Computed values

At the a dielectric-dependent hybrid with spin–orbit coupling level, the interface of La0.5Bi0.5ScO3 with BaTi0.75Ge0.25O3, pseudomorphic on La0.5Bi0.5ScO3(001) shows a valence-band edge of the first layer above that of the second layer of 0.732 eV, a calculated Eg(first layer) of 3.841 eV and a calculated Eg(second layer) of 3.232 eV. According to r2SCAN+rVV10, a HoTe(100) (Fm-3m)/CdS(10-10) (P6_3mc) junction (remark: this method failed a lab check: work of separation) has a work of separation W_sep of 0.85 J/m^2. At the r2SCAN+rVV10 level, a VIr3(100) (Pm-3m)/CaO2(001) (I4/mmm) junction (remark: this method failed a lab check: work of separation) shows a work of separation W_sep of 6.25 J/m^2. According to r2SCAN+rVV10, a HfO2(210) (Pca2_1)/Ti(0001) (P6_3/mmc) junction (remark: an idealized interface; this method failed its lab check) has an inverse interfacial capacitance density in the optical limit of -1.6 m²/F and an interface contribution to EOT (frozen ions) of -0.6 angstrom. According to r2SCAN with HSE06 band edges, WSi2/CdS(000-1) (remark: this method failed a lab check: a barrier's change between two contacts on one III–V crystal; this method failed a lab check: a barrier's change between two nitrides or other such compounds on Si or Ge) has an n-type SBH of 0.27 eV and a p-type SBH of 1.89 eV. According to r2SCAN+rVV10, a MoTe2(0001) (P6_3/mmc)/ZnAl2S4(111) (Fd-3m) junction has a work of separation W_sep of 0.65 J/m^2, a shortest interfacial contact distance of 2.87 angstrom and an interface dipole of -0.79 eV. According to r2SCAN+rVV10, Ta(110)/C-terminated tungsten carbide-type WC(0001) has an interface spacing of 1.44 angstrom. At the r2SCAN+rVV10 level, Fd-3m MgRh2O4(111) on Pna21 ZnSiN2(100) shows a work of separation W_sep of 2.67 J/m^2, a shortest interfacial contact distance of 1.71 angstrom and an interface dipole of -1.74 eV. According to r²SCAN, a largely disordered Lu3Zn/a-Al2O3 gate stack (remark: a learned potential made the glass) has a vacuum work function of the electrode cleaved from the insulator of 3.105 eV and a rigid work of separation of 4.257 J/m^2. At the r2SCAN+rVV10 level, a SrF2(111) (Fm-3m)/1L-WS2 junction (remark: this method missed its lab check) shows an out-of-plane high-frequency dielectric constant of the film of 2.18. According to r2SCAN+rVV10, Ir(001)/rock salt-type KCl(110) (remark: this method failed a lab check: a work of adhesion's change between two substrates) has a work of separation W_sep of 0.65 J/m^2, an effective work of adhesion min(W_sep, 2γ_metal) of 0.65 J/m^2 and a Young contact angle θY of 145 degrees. According to r2SCAN+rVV10, a SiTe2(10-10) (P-3m1)/Cu2CdGeTe4(110) (I-42m) junction (remark: this method failed a lab check: work of separation) has a work of separation W_sep of 0.62 J/m^2.